DFT results

Crystal & Symmetry & Method & Formation energy [eV per atom] \\
\hline
Ni2Rh2Ir & R-3m & r2SCAN & 0.1 \\
Br$_{4}$CsInPb & No. 107 & r2SCAN+rVV10 & -1.2 \\